Simulation summary

HSE06-D3//r2SCAN+rVV10 run on F2 on chlorinated r-TiO2(110) with terminal and bridging Cl densities of 2.6 and 2.6 nm⁻², coverage 0.87 per nm², reacted: split into 2 × F (on Ti), 1 F-F bond opened (remark: not checked against measurements; depends on the slab's thickness; other products may be lower) finished: reactive chemisorption energy, gas-phase reference (negative = exothermic) = -5.03 eV
r2SCAN+rVV10 run on SiMe3Cl adsorbed on GaN(0001), with three F for every four top Ga atoms, coverage 0.95 per nm², reacted: split into SiC3H9 (on F) and Cl (on Ga), 1 Si-Cl bond opened (remark: not checked against measurements; the slab has an unscreened polarization field; other products may be lower) finished: reactive chemisorption energy, gas-phase reference (negative = exothermic) = -2.13 eV
rev-vdW-DF2//r2SCAN+rVV10 run on MoF6 adsorbed on bare β-Si3N4(0001), coverage 0.67 per nm², reacted: split into MoF3 (on N) and 3 × F (on Si), 3 Mo-F bonds opened (remark: not checked against measurements; the surface is metastable, as it has a lower form; other products may be lower) finished: reactive chemisorption energy, gas-phase reference (negative = exothermic) = -6.67 eV